Computed values

crystal, case, method, remark, result
gaseous W(CO)5(CNMe), name: pentacarbonyl(methyl isocyanide)tungsten, G0W0@ωB97X-D3(BJ)//ωB97X-D3(BJ), not checked against measurements, "BE of occupied level 13 (levels counted from the highest, degeneracies grouped) 18.9 eV; BE of occupied level 14 (levels counted from the highest, degeneracies grouped) 19.0 eV; BE of occupied level 15 (levels counted from the highest, degeneracies grouped) 25.4 eV; BE of occupied level 16 (levels counted from the highest, degeneracies grouped) 30.3 eV; BE of occupied level 17 (levels counted from the highest, degeneracies grouped) 34.1 eV"
gaseous GaCl(OiPr), name: chloro(isopropoxo)gallium, G0W0@ωB97X-D3(BJ)//ωB97X-D3(BJ), not checked against measurements, "BE of occupied level 13 (levels counted from the highest, degeneracies grouped) 14.6 eV; BE of occupied level 14 (levels counted from the highest, degeneracies grouped) 15.1 eV; BE of occupied level 15 (levels counted from the highest, degeneracies grouped) 16.0 eV; BE of occupied level 16 (levels counted from the highest, degeneracies grouped) 16.4 eV; BE of occupied level 17 (levels counted from the highest, degeneracies grouped) 19.6 eV; BE of occupied level 18 (levels counted from the highest, degeneracies grouped) 19.7 eV"
gaseous MoO2(NEt2), name: (diethylamido)dioxomolybdenum, G0W0@ωB97X-D3(BJ)//ωB97X-D3(BJ), not checked against measurements, "BE of occupied level 13 (levels counted from the highest, degeneracies grouped) 14.3 eV; BE of occupied level 14 (levels counted from the highest, degeneracies grouped) 14.3 eV; BE of occupied level 15 (levels counted from the highest, degeneracies grouped) 15.2 eV; BE of occupied level 16 (levels counted from the highest, degeneracies grouped) 16.4 eV; BE of occupied level 17 (levels counted from the highest, degeneracies grouped) 16.8 eV; BE of occupied level 18 (levels counted from the highest, degeneracies grouped) 19.9 eV"
gaseous SiMe2(NEtMe), name: (ethylmethylamido)dimethylsilicon, G0W0@ωB97X-D3(BJ)//ωB97X-D3(BJ), not checked against measurements, "BE of occupied level 13 (levels counted from the highest, degeneracies grouped) 15.0 eV; BE of occupied level 14 (levels counted from the highest, degeneracies grouped) 15.0 eV; BE of occupied level 15 (levels counted from the highest, degeneracies grouped) 15.8 eV; BE of occupied level 16 (levels counted from the highest, degeneracies grouped) 16.9 eV; BE of occupied level 17 (levels counted from the highest, degeneracies grouped) 19.7 eV; BE of occupied level 18 (levels counted from the highest, degeneracies grouped) 21.9 eV"
gaseous GeMe2Br, name: bromodimethylgermanium, G0W0@ωB97X-D3(BJ)//ωB97X-D3(BJ), not checked against measurements, "BE of occupied level 13 (levels counted from the highest, degeneracies grouped) 22.6 eV; BE of occupied level 14 (levels counted from the highest, degeneracies grouped) 23.0 eV; BE of occupied level 15 (levels counted from the highest, degeneracies grouped) 23.7 eV"
gaseous Ta(NtBu)(NEt2), name: (tert-butylimido)(diethylamido)tantalum, G0W0@ωB97X-D3(BJ)//ωB97X-D3(BJ), not checked against measurements, "BE of occupied level 13 (levels counted from the highest, degeneracies grouped) 15.0 eV; BE of occupied level 14 (levels counted from the highest, degeneracies grouped) 15.1 eV; BE of occupied level 15 (levels counted from the highest, degeneracies grouped) 16.3 eV; BE of occupied level 16 (levels counted from the highest, degeneracies grouped) 16.7 eV; BE of occupied level 17 (levels counted from the highest, degeneracies grouped) 17.4 eV; BE of occupied level 18 (levels counted from the highest, degeneracies grouped) 19.1 eV"
gaseous OsOCl3, name: trichlorooxoosmium, G0W0@ωB97X-D3(BJ)//ωB97X-D3(BJ), not checked against measurements, "BE of occupied level 13 (levels counted from the highest, degeneracies grouped) 15.4 eV; BE of occupied level 14 (levels counted from the highest, degeneracies grouped) 16.0 eV; BE of occupied level 15 (levels counted from the highest, degeneracies grouped) 16.0 eV; BE of occupied level 16 (levels counted from the highest, degeneracies grouped) 16.1 eV; BE of occupied level 17 (levels counted from the highest, degeneracies grouped) 25.4 eV; BE of occupied level 18 (levels counted from the highest, degeneracies grouped) 25.8 eV"
gaseous Ru(CO)2(PH3), name: dicarbonyl(phosphine)ruthenium, G0W0@ωB97X-D3(BJ)//ωB97X-D3(BJ), not checked against measurements, "BE of occupied level 13 (levels counted from the highest, degeneracies grouped) 17.9 eV; BE of occupied level 14 (levels counted from the highest, degeneracies grouped) 18.4 eV; BE of occupied level 15 (levels counted from the highest, degeneracies grouped) 21.9 eV; BE of occupied level 16 (levels counted from the highest, degeneracies grouped) 33.4 eV; BE of occupied level 17 (levels counted from the highest, degeneracies grouped) 34.1 eV"
gaseous GeHEt2, name: diethylhydridogermanium, G0W0@ωB97X-D3(BJ)//ωB97X-D3(BJ), not checked against measurements, "BE of occupied level 13 (levels counted from the highest, degeneracies grouped) 16.8 eV; BE of occupied level 14 (levels counted from the highest, degeneracies grouped) 20.4 eV; BE of occupied level 15 (levels counted from the highest, degeneracies grouped) 24.1 eV"
gaseous TaF4(OSiMe3), name: tetrafluoro(trimethylsiloxo)tantalum, G0W0@ωB97X-D3(BJ)//ωB97X-D3(BJ), not checked against measurements, "BE of occupied level 13 (levels counted from the highest, degeneracies grouped) 15.7 eV; BE of occupied level 14 (levels counted from the highest, degeneracies grouped) 16.3 eV; BE of occupied level 15 (levels counted from the highest, degeneracies grouped) 16.6 eV; BE of occupied level 16 (levels counted from the highest, degeneracies grouped) 16.8 eV; BE of occupied level 17 (levels counted from the highest, degeneracies grouped) 17.2 eV; BE of occupied level 18 (levels counted from the highest, degeneracies grouped) 17.9 eV"
gaseous Mo(cod), "name: (1,5-cyclooctadiene)molybdenum", G0W0@ωB97X-D3(BJ)//ωB97X-D3(BJ), not checked against measurements, "BE of occupied level 13 (levels counted from the highest, degeneracies grouped) 14.0 eV; BE of occupied level 14 (levels counted from the highest, degeneracies grouped) 14.4 eV; BE of occupied level 15 (levels counted from the highest, degeneracies grouped) 14.9 eV; BE of occupied level 16 (levels counted from the highest, degeneracies grouped) 15.8 eV; BE of occupied level 17 (levels counted from the highest, degeneracies grouped) 16.4 eV; BE of occupied level 18 (levels counted from the highest, degeneracies grouped) 17.4 eV"
gaseous VCpF, name: (cyclopentadienyl)fluorovanadium, G0W0@ωB97X-D3(BJ)//ωB97X-D3(BJ), not checked against measurements, "BE of occupied level 13 (levels counted from the highest, degeneracies grouped) 23.1 eV; BE of occupied level 14 (levels counted from the highest, degeneracies grouped) 27.5 eV; BE of occupied level 15 (levels counted from the highest, degeneracies grouped) 34.1 eV"
gaseous BMe2(StBu), name: (tert-butanethiolato)dimethylborane, G0W0@ωB97X-D3(BJ)//ωB97X-D3(BJ), -, "BE of occupied level 13 (levels counted from the highest, degeneracies grouped) 18.2 eV"
gaseous InMe(NEt2), name: (diethylamido)(methyl)indium, G0W0@ωB97X-D3(BJ)//ωB97X-D3(BJ), not checked against measurements, "BE of occupied level 13 (levels counted from the highest, degeneracies grouped) 15.4 eV; BE of occupied level 14 (levels counted from the highest, degeneracies grouped) 15.7 eV; BE of occupied level 15 (levels counted from the highest, degeneracies grouped) 18.6 eV; BE of occupied level 16 (levels counted from the highest, degeneracies grouped) 20.2 eV; BE of occupied level 17 (levels counted from the highest, degeneracies grouped) 21.5 eV; BE of occupied level 18 (levels counted from the highest, degeneracies grouped) 22.4 eV"
gaseous SiMe2(OSiMe3)2, name: octamethyltrisiloxane, G0W0@ωB97X-D3(BJ)//ωB97X-D3(BJ), -, "BE of occupied level 13 (levels counted from the highest, degeneracies grouped) 14.5 eV; BE of occupied level 14 (levels counted from the highest, degeneracies grouped) 14.7 eV; BE of occupied level 15 (levels counted from the highest, degeneracies grouped) 15.0 eV; BE of occupied level 16 (levels counted from the highest, degeneracies grouped) 17.0 eV; BE of occupied level 17 (levels counted from the highest, degeneracies grouped) 18.1 eV"
gaseous MoCl3(NH2), name: amidotrichloromolybdenum, G0W0@ωB97X-D3(BJ)//ωB97X-D3(BJ), not checked against measurements, "BE of occupied level 13 (levels counted from the highest, degeneracies grouped) 13.7 eV; BE of occupied level 14 (levels counted from the highest, degeneracies grouped) 15.1 eV; BE of occupied level 15 (levels counted from the highest, degeneracies grouped) 17.8 eV; BE of occupied level 16 (levels counted from the highest, degeneracies grouped) 24.6 eV; BE of occupied level 17 (levels counted from the highest, degeneracies grouped) 27.2 eV"
gaseous Ge(OH)(OiPr), name: hydroxo(isopropoxo)germanium, G0W0@ωB97X-D3(BJ)//ωB97X-D3(BJ), -, "BE of occupied level 13 (levels counted from the highest, degeneracies grouped) 18.0 eV; BE of occupied level 14 (levels counted from the highest, degeneracies grouped) 19.5 eV"
gaseous WSF4, name: tetrafluorosulfidotungsten, G0W0@ωB97X-D3(BJ)//ωB97X-D3(BJ), not checked against measurements, "BE of occupied level 13 (levels counted from the highest, degeneracies grouped) 37.4 eV"
gaseous Rh(MeCp)(C2H4)2, name: bis(ethylene)(methylcyclopentadienyl)rhodium, G0W0@ωB97X-D3(BJ)//ωB97X-D3(BJ), not checked against measurements, "BE of occupied level 13 (levels counted from the highest, degeneracies grouped) 13.1 eV; BE of occupied level 14 (levels counted from the highest, degeneracies grouped) 13.5 eV; BE of occupied level 15 (levels counted from the highest, degeneracies grouped) 13.9 eV; BE of occupied level 16 (levels counted from the highest, degeneracies grouped) 14.3 eV; BE of occupied level 17 (levels counted from the highest, degeneracies grouped) 14.5 eV; BE of occupied level 18 (levels counted from the highest, degeneracies grouped) 14.5 eV"
gaseous RuO3F, name: fluorotrioxoruthenium, G0W0@ωB97X-D3(BJ)//ωB97X-D3(BJ), not checked against measurements, "BE of occupied level 13 (levels counted from the highest, degeneracies grouped) 29.4 eV; BE of occupied level 14 (levels counted from the highest, degeneracies grouped) 30.5 eV; BE of occupied level 15 (levels counted from the highest, degeneracies grouped) 36.4 eV"
gaseous SnClBr2, name: dibromochlorotin, G0W0@ωB97X-D3(BJ)//ωB97X-D3(BJ), not checked against measurements, "BE of occupied level 13 (levels counted from the highest, degeneracies grouped) 16.2 eV; BE of occupied level 14 (levels counted from the highest, degeneracies grouped) 16.7 eV; BE of occupied level 15 (levels counted from the highest, degeneracies grouped) 24.3 eV; BE of occupied level 16 (levels counted from the highest, degeneracies grouped) 25.1 eV"
gaseous Hf(NMe2), name: (dimethylamido)hafnium, G0W0@ωB97X-D3(BJ)//ωB97X-D3(BJ), not checked against measurements, "BE of occupied level 13 (levels counted from the highest, degeneracies grouped) 27.4 eV; BE of occupied level 14 (levels counted from the highest, degeneracies grouped) 39.6 eV"
gaseous AlCpCl, name: chloro(cyclopentadienyl)aluminium, G0W0@ωB97X-D3(BJ)//ωB97X-D3(BJ), not checked against measurements, "BE of occupied level 13 (levels counted from the highest, degeneracies grouped) 24.0 eV; BE of occupied level 14 (levels counted from the highest, degeneracies grouped) 27.9 eV"
gaseous WCl5(NMe3), name: pentachloro(trimethylamine)tungsten, G0W0@ωB97X-D3(BJ)//ωB97X-D3(BJ), not checked against measurements, "BE of occupied level 13 (levels counted from the highest, degeneracies grouped) 13.6 eV; BE of occupied level 14 (levels counted from the highest, degeneracies grouped) 13.7 eV; BE of occupied level 15 (levels counted from the highest, degeneracies grouped) 13.9 eV; BE of occupied level 16 (levels counted from the highest, degeneracies grouped) 14.1 eV; BE of occupied level 17 (levels counted from the highest, degeneracies grouped) 14.1 eV; BE of occupied level 18 (levels counted from the highest, degeneracies grouped) 14.9 eV"
gaseous B(CH2Ph)Cl2, name: (benzyl)dichloroborane, G0W0@ωB97X-D3(BJ)//ωB97X-D3(BJ), -, "BE of occupied level 13 (levels counted from the highest, degeneracies grouped) 16.9 eV; BE of occupied level 14 (levels counted from the highest, degeneracies grouped) 17.3 eV; BE of occupied level 15 (levels counted from the highest, degeneracies grouped) 19.3 eV; BE of occupied level 16 (levels counted from the highest, degeneracies grouped) 19.8 eV"
gaseous Ru(CO)4(PF3), name: tetracarbonyl(trifluorophosphine)ruthenium, G0W0@ωB97X-D3(BJ)//ωB97X-D3(BJ), not checked against measurements, "BE of occupied level 13 (levels counted from the highest, degeneracies grouped) 17.0 eV; BE of occupied level 14 (levels counted from the highest, degeneracies grouped) 17.3 eV; BE of occupied level 15 (levels counted from the highest, degeneracies grouped) 18.6 eV; BE of occupied level 16 (levels counted from the highest, degeneracies grouped) 19.1 eV; BE of occupied level 17 (levels counted from the highest, degeneracies grouped) 19.4 eV; BE of occupied level 18 (levels counted from the highest, degeneracies grouped) 19.5 eV"
gaseous TeO2Cl, name: chlorodioxotellurium, G0W0@ωB97X-D3(BJ)//ωB97X-D3(BJ), not checked against measurements, "BE of occupied level 13 (levels counted from the highest, degeneracies grouped) 15.3 eV; BE of occupied level 14 (levels counted from the highest, degeneracies grouped) 15.7 eV; BE of occupied level 15 (levels counted from the highest, degeneracies grouped) 20.0 eV; BE of occupied level 16 (levels counted from the highest, degeneracies grouped) 25.9 eV; BE of occupied level 17 (levels counted from the highest, degeneracies grouped) 28.8 eV; BE of occupied level 18 (levels counted from the highest, degeneracies grouped) 29.5 eV"
gaseous RhCp(PH3), name: (cyclopentadienyl)(phosphine)rhodium, G0W0@ωB97X-D3(BJ)//ωB97X-D3(BJ), not checked against measurements; a ground state's spin is unsure, "BE of occupied level 13 (levels counted from the highest, degeneracies grouped) 12.9 eV; BE of occupied level 14 (levels counted from the highest, degeneracies grouped) 13.4 eV; BE of occupied level 15 (levels counted from the highest, degeneracies grouped) 13.4 eV; BE of occupied level 16 (levels counted from the highest, degeneracies grouped) 13.6 eV; BE of occupied level 17 (levels counted from the highest, degeneracies grouped) 14.0 eV; BE of occupied level 18 (levels counted from the highest, degeneracies grouped) 14.0 eV"
gaseous YCl2(OSiMe3), name: dichloro(trimethylsiloxo)yttrium, G0W0@ωB97X-D3(BJ)//ωB97X-D3(BJ), not checked against measurements, "BE of occupied level 13 (levels counted from the highest, degeneracies grouped) 23.0 eV; BE of occupied level 14 (levels counted from the highest, degeneracies grouped) 23.7 eV; BE of occupied level 15 (levels counted from the highest, degeneracies grouped) 28.6 eV; BE of occupied level 16 (levels counted from the highest, degeneracies grouped) 33.7 eV"
gaseous WI5, name: tungsten pentaiodide, G0W0@ωB97X-D3(BJ)//ωB97X-D3(BJ), not checked against measurements, "BE of occupied level 13 (levels counted from the highest, degeneracies grouped) 12.2 eV; BE of occupied level 14 (levels counted from the highest, degeneracies grouped) 12.3 eV; BE of occupied level 15 (levels counted from the highest, degeneracies grouped) 13.1 eV; BE of occupied level 16 (levels counted from the highest, degeneracies grouped) 20.7 eV; BE of occupied level 17 (levels counted from the highest, degeneracies grouped) 21.5 eV; BE of occupied level 18 (levels counted from the highest, degeneracies grouped) 22.1 eV"
gaseous MoO2Me, name: methyldioxomolybdenum, G0W0@ωB97X-D3(BJ)//ωB97X-D3(BJ), not checked against measurements, "BE of occupied level 13 (levels counted from the highest, degeneracies grouped) 28.0 eV"